Simulation summary

[HSE06] La3AgO6 (space group P2/m), native La interstitial (remark: further charges may be stable): transition level above valence band (+3/+2) = 1.04 eV, transition level below conduction band (+3/+2) = 1.42 eV, transition level above valence band (+2/+1) = 1.54 eV, transition level below conduction band (+2/+1) = 0.92 eV
[HSE06] rhombohedral LaAlO3, La-site Zr: zero phonon line (hole capture at charge 0) = 4.52 eV, relaxation energy (hole capture at charge 0) = 1.25 eV, mean phonon energy (hole capture at charge 0) = 57 meV, lower bound on the Huang Rhys factor (hole capture at charge 0) = 21.9, classical barrier to nonradiative capture (hole capture at charge 0) = 2.14 eV, emission peak if radiative (hole capture at charge 0) = 3.27 eV
[r2SCAN+U] CaV2O4 (space group P21/c): formation energy = -2.81 eV per atom
[r2SCAN] LaSiP3(102) surface (space group P21/c), 0.5 P (out of SiP) termination above La, P, SiP0.5 (out of SiP) and P: surface energy = 0.80 J/m²
[r2SCAN+rVV10] ZrTe5(041) surface (space group Cmcm), Te (out of 3 Te) termination above Te, Zr, Te, 3 Te, 2 Te (out of 3 Te) and Te: work function = 4.75 eV
[HSE06] alpha-quartz SiO2 (space group P3221), Si-site Al adjacent to O-site N: binding energy (positive if they attract) (Fermi level at mid-gap) = -0.33 eV, binding energy (positive if they attract) (Fermi level at the conduction band's bottom) = -2.04 eV, binding energy (positive if they attract) (between neutral defects) = 1.60 eV
[DD-RSH-CAM] SrMgGe (space group Pnma), interstitial Mg (remark: further charges may be stable): transition level above valence band (+2/+1) = 0.28 eV, transition level below conduction band (+2/+1) = 0.02 eV, transition level above valence band (+1/0) = 0.30 eV, transition level below conduction band (+1/0) = 0.00 eV
[r2SCAN] Mg2CdZnS4 (space group I-42m), neutral S vacancy, S-rich: formation energy = 3.86 eV
[r2SCAN with HSE06 band edges] BaMo4O8(PO4)2 (space group I-42m), F on O's site, site 8i at 0.14 0.14 0.22, in the growth that favours it most (remark: further charges may be stable): formation energy with Fermi level in mid gap = 0.97 eV
[r2SCAN+rVV10] CmHCl2 (space group R3m): exfoliation energy = 13.1 meV/Å², exfoliation energy = 42 meV/atom, layer ionisation energy = 7.19 eV
[r2SCAN+rVV10 with HSE06 band edges] MgZnSn2As4 (space group I-4), Zn-site Li, optimal growth conditions for forming the defect: formation energy with Fermi level in mid gap = 0.43 eV
[r2SCAN+rVV10] ordered Mg0.5Zn0.5Se (space group R3m), neutral vacant Se site, 3a site (0, 0, 0.62), Se-rich conditions: formation energy = 4.00 eV